DFT (r2SCAN) run on lanthanum iridium iodide (La₂IrI₂) in R3̄m, no. 166, (0001) surface plane finished: r2SCAN E_ad(CO) = -0.03 eV
DFT (r2SCAN) run on Sc₂Ru₃Sn₂ intermetallic in I4/mmm, no. 139, (001) surface plane, slab: large finished: r2SCAN E_ad(CO) = -0.17 eV